First-principles data

4H-SiC(0001), with one H on each top Si atom, recoil ejection of C from the surface, kick 50° from the outward normal at a random open azimuth to the C atom, which has 4 C-Si bonds to the surface and lies 2.10 Å below the highest atom, 0.98 nm² cell at 0 K | r²SCAN molecular dynamics (remark: not checked against measurements; it probably has to squeeze past another atom; from the kinematics of one elastic head-on hit from behind, so not a sputtering threshold) | minimum He ion energy to give the threshold recoil 27.4 eV | minimum Ne ion energy to give the threshold recoil 21.9 eV | minimum Ar ion energy to give the threshold recoil 28.9 eV | minimum Kr ion energy to give the threshold recoil 46.8 eV | minimum Xe ion energy to give the threshold recoil 66.8 eV | minimum electron energy to give the threshold recoil 102 keV
W(CO)6/H2 process for W, W(CO)6(g) + 18 H2(g) → W(s) + 6 CH4(g) + 6 H2O(g) | CCSD(T) with measured sublimation enthalpies | reaction enthalpy at 298 K -10.11 eV